Q: What does r2SCAN give for Cs2NiH4 (space group I4/mmm)?
A: The electron mass (in the ab plane) is 0.52 m_e and the electron mass (along c) is 0.74 m_e.

Task: estimate the r2SCAN result for NaCuMgF6 (space group P312).
Answer: electron mass (in the ab plane) 34 m_e

Task: estimate the r2SCAN result for RbDy(SO4)2 (space group Pnna).
Answer: electron mass (along a) 1.2 m_e, electron mass (along c) 7.9 m_e and electron mass (along b) 20 m_e

Task: estimate the r2SCAN+rVV10 result for BaScTe2F (space group P4/mmm).
Answer: electron mass (in the ab plane) 0.21 m_e and electron mass (along c) 2.7 m_e

Q: What does r2SCAN+rVV10 give for Cs2SnIBrCl2 (space group I4mm)?
A: The electron mass (in the ab plane) is 0.25 m_e and the electron mass (along c) is 3.3 m_e.

Q: What does r2SCAN give for KMgP3O9 (space group R3)?
A: The electron mass (in the ab plane) is 0.58 m_e and the electron mass (along c) is 0.54 m_e.

Task: estimate the r2SCAN result for Ta4Co5Sb5 (space group I-4).
Answer: electron mass (in the ab plane) 1.7 m_e and electron mass (along c) 1.6 m_e

Task: estimate the r2SCAN result for K2Cu2HfS4 (space group C2/m).
Answer: electron mass (along b) 0.26 m_e, electron mass (at 2° from c) 0.73 m_e and electron mass (at 2° from the normal to the bc plane) 2.9 m_e